Simulation summary

Formula  Case  Functional  Mixing energy relative to isostructural Ta2NiSe5 and Ta2ZnSe5 sheets [meV atom⁻¹]
Ta4ZnNiSe10  free-standing 2D crystal  MACE-MPA-0 (machine-learned potential)  5.318